A V_O-Y_Hf pair in monoclinic hafnia (space group P21/c, monoclinic) (global-minimum configuration found for each charge state) was studied in HSE06 hybrid DFT (remark: not checked against measurements), where its lowest principal value of the elastic dipole (positive if it expands the crystal) (charge -1, Fermi level at the valence band top) equals 1.9 eV, its middle principal value of the elastic dipole (positive if it expands the crystal) (charge -1, Fermi level at the valence band top) equals 5.0 eV and its highest principal value of the elastic dipole (positive if it expands the crystal) (charge -1, Fermi level at the valence band top) equals 10.8 eV.